With PBEsol+D3, we obtain for LaGaO3 (space group Pm-3m) a conduction-band effective mass of 0.56 m_0.
With r2SCAN, we obtain for trigonal H2CaCdO2Cl2 (space group P3m1) (superlattice with a 1 + 1 repeat) a conduction-band effective mass of 0.47 m_0.
With PBE, we obtain for rhombohedral FeScBi2O6 (space group R3) (superlattice with a 1 + 1 repeat) (remark: doubtful) a conduction-band effective mass of 3.81 m_0.
With PBEsol, we obtain for monoclinic GaAlB4N6 (space group Pm) (superlattice with a 1 + 1 repeat) a conduction-band effective mass of 0.43 m_0.
Calculations on Si2N2O (space group Cmc21) with PBE+D3(BJ) yield a conduction-band effective mass of 0.46 m_0.
Calculations on Cs2AgAuO2 (space group C2/m) (1 + 1 superlattice) with PBEsol yield a conduction-band effective mass of 1.15 m_0.
With r2SCAN, we obtain for monoclinic LuCsSeS (space group P2/m) (superlattice with a 1 + 1 repeat) (remark: doubtful) a conduction-band effective mass of 0.44 m_0.
With PBE, we obtain for monoclinic MgSiS3 (space group Cc) a conduction-band effective mass of 0.81 m_0.
With revPBE, we obtain for MgCdS2 (space group I-42d) a conduction-band effective mass of 0.22 m_0.
With PBE, we obtain for cubic InCsCl3 (space group Fm-3m) a conduction-band effective mass of 0.35 m_0.
Calculations on trigonal ZnMgO2 (space group P3m1) (superlattice with a 2 + 2 repeat) with PBE yield a conduction-band effective mass of 0.26 m_0.
With r2SCAN, we obtain for CsCl-type CsBr a conduction-band effective mass of 0.32 m_0.
Calculations on hexagonal MoWS4 (space group P-6m2) with GFN1-xTB (tight binding) (remark: doubtful: it relaxed to a cell whose proportions differ from the given one's by over 8%) yield a conduction-band effective mass of 0.85 m_0.
Calculations on hexagonal SnSiC2 (space group P63mc) with PBEsol+D3(BJ) yield a conduction-band effective mass of 0.31 m_0.
Calculations on tetragonal Pt2Ti2SiGe (space group P-4m2) (superlattice with a 1 + 1 repeat) with LDA (remark: doubtful) yield a conduction-band effective mass of 0.52 m_0.
Calculations on trigonal Zn2TeSe (space group P3m1) with rev-vdW-DF2 yield a conduction-band effective mass of 0.08 m_0.
With PBE, we obtain for cubic perovskite TiBaO3 a conduction-band effective mass of 0.58 m_0. As measured, TiBaO3 (P4mm) has an electron mass of 6.5 m_e (n-type).
With PBEsol, we obtain for triclinic NbTaY2O8 (space group P-1) (superlattice with a 2 + 2 repeat) a conduction-band effective mass of 4.41 m_0.
With r2SCAN, we obtain for orthorhombic SnGeSeTe (space group Pmc21) a conduction-band effective mass of 0.18 m_0.
With PBE, we obtain for tetragonal Zn4TeSeS2 (space group P-4m2) (superlattice with a 2 + 2 repeat) a conduction-band effective mass of 0.12 m_0.
Calculations on monoclinic CuLiClBr (space group Pm) (superlattice with a 1 + 1 repeat) with PBEsol yield a conduction-band effective mass of 0.28 m_0.
With PBEsol, we obtain for Cs2MgCdBr6 (space group P-3m1) (1 + 1 superlattice) a conduction-band effective mass of 0.40 m_0.
Calculations on matlockite-type BaFBr with PBE yield a conduction-band effective mass of 0.62 m_0.
With vdW-DF-cx, we obtain for monoclinic ZrHfCl8 (space group P2) (superlattice with a 1 + 1 repeat) a conduction-band effective mass of 4.79 m_0.
Calculations on orthorhombic ZrSSe (space group I212121) with PBE yield a conduction-band effective mass of 0.97 m_0.
Calculations on ZrCl4 (space group P2/c) with PBE+D3(BJ) (remark: doubtful) yield a conduction-band effective mass of 3.20 m_0.
With PBEsol, we obtain for high cristobalite (SiO2) a conduction-band effective mass of 0.59 m_0. Experiment gives SiO2 (amorphous) an electron mass of 0.5 m_e (film, tunnelling effective mass, thermally grown thin oxide, Fowler-Nordheim tunnelling).
Calculations on trigonal Al2B2N2AsP (space group P3m1) (superlattice with a 3 + 3 repeat) with RPBE yield a conduction-band effective mass of 0.28 m_0.
With RPBE, we obtain for orthorhombic Ge2N2O (space group Cmc21) a conduction-band effective mass of 0.31 m_0.
With r2SCAN, we obtain for vacancy-ordered double perovskite SnCs2Cl6 a conduction-band effective mass of 0.60 m_0.
With PBEsol, we obtain for cubic AlSbO3 (space group Pm-3m) a conduction-band effective mass of 0.15 m_0.
Calculations on orthorhombic Ti2SrBaO6 (space group Pmma) (superlattice with a 2 + 2 repeat) with revPBE yield a conduction-band effective mass of 0.57 m_0.